| Crystal | Symmetry | System | Functional | Remark | Result |
|---|---|---|---|---|---|
| beta-Si3N4 | P63/m | Mg on Si's site, charge -1, spin 1/2, about Cs symmetry, nucleus: Mg with 4 N at 1.93 to 2.01 Å, part of the defect, 2.01 Å from the atom with the most spin | DD-PBE0 on HSE06 geometries | - | ²⁵Mg NQCC 8.81 MHz; atomic spin population (Voronoi partitioning) -0.001 electrons |
| the reaction MoOCl4* → MoOCl3* + Cl* on Mo/Si-terminated tetragonal MoSi2(110) | - | - | harmonic transition-state theory on RPBE//rev-vdW-DF2 | it probably has a faster way to split | log₁₀ of the forward rate constant k<sub>f</sub> (s⁻¹) at 200 °C 9.3; log₁₀ of the forward rate constant k<sub>f</sub> (s⁻¹) at 300 °C 9.9; log₁₀ of the forward rate constant k<sub>f</sub> (s⁻¹) at 400 °C 10.2; base-10 logarithm of the per-site reverse rate constant in s⁻¹ at 300 °C and unit coverages 3.4; log₁₀ of the surface reaction probability per collision from the gas phase at 300 °C 0.0 |
| Σ49 (853)[-111] symmetric tilt grain boundary in fcc Rh | - | - | PBEsol + Landauer transport | the same calculation in r2SCAN missed its lab check | area-specific resistance 0.476 fΩ m²; electron reflection coefficient R (mean) 52.2 %; ballistic Landauer conductance per unit area 1.097 ×10¹⁵ S/m² |
| amorphous oxide of In and Ga in the atomic ratio 1:2 | - | O atom (bonded to 3 Ga; 3.03 Å from the defect) at an O vacancy (charge 0; the missing O was bonded to 2 In and 2 Ga; nearest metals Ga at 1.8 Å, In at 1.8 Å, Ga at 2.2 Å, In at 2.8 Å and Ga at 3.5 Å) | LAK on r2SCAN geometries | such values missed their lab check; a learned potential made the glass; includes a lasting rearrangement of the glass; the sign means little, as η is near 1 | ¹⁷O NMR quadrupolar coupling parameter C_Q 5.14 MHz |